DFT results

* tetragonal ScAuIn5 (P4/mmm): r2SCAN calculated electronic band gap 0.00 eV
* cubic HfPdCu4 (F-43m): r2SCAN lowest zone-center optical phonon frequency (negative if imaginary) 111.4 cm-1
* monoclinic Sr6S5Se (C2/m), (001) plane strained biaxially by +2.25%, remaining dimensions unchanged: MACE-MPA-0 (machine-learned potential) lowest zone-center optical phonon frequency (negative if imaginary) 81.92 cm-1
* rhombohedral In2Al3N5 (R3m): r²SCANh+SOC calculated minimum vertical band gap 2.035 eV